Crystal	Space group	Case	Method	Remark	Result
2H-MoS2	P63/mmc	Ge on Mo's site, with the pure elements as reservoirs	HSE06	a hybrid suits this metal reservoir poorly; not checked against measurements	defect formation energy at mid-gap 5.01 eV; stable charge state q at midgap EF -1 e; formation energy at the VBM for charge state 0 5.49 eV; formation energy at the VBM for charge state -1 5.74 eV; formation energy at the VBM for charge state -2 6.58 eV
baddeleyite (zirconia)	-	Ti substituting for Zr (Ti_{Zr}), chemical potentials referenced to the elemental phases	r2SCAN with HSE06 band edges	not checked against measurements	defect formation energy at mid-gap 1.74 eV; stable charge state q at midgap EF 0.00 e